Crystal & Symmetry & Case & Theory & Remark & Result \\
\hline
monoclinic HfO2 & P21/c & N on O's site next to Sn on Hf's site, in its lowest form at each charge & DD-r²SCAN & its two charges lie on unlike sites or axes; not checked against measurements & (−/+) CTL above the VBM 2.11 eV; pressure derivative of the (+1/-1) level position above the valence-band maximum 8 meV/GPa; pressure coefficient of the depth of the (+1/-1) charge transition level below the conduction band edge 0 meV/GPa \\
2H-molybdenum(IV) telluride & P6$_{3}$/mmc, hexagonal & Br dopant on a Te site (Br$_{\mathrm{Te}}$) & DD-RSH-CAM & this method missed its lab check & (0/+) CTL above the VBM 0.71 eV; (0/+) CTL below the CBM 0.43 eV; (−/0) CTL above the VBM 1.01 eV; (−/0) CTL below the CBM 0.13 eV \\